First-principles data

[r2SCAN] ZnTe (zinc telluride) (No. 216), fully relaxed (111)[1-10] shear deformation: interatomic distance of the most elongated Zn-Te neighbor pair at 38.5% applied shear strain = 2.784 Å, interatomic distance of the most elongated Zn-Te neighbor pair at 42% applied shear strain = 2.811 Å, interatomic distance of the most elongated Zn-Te neighbor pair at 45.5% applied shear strain = 2.848 Å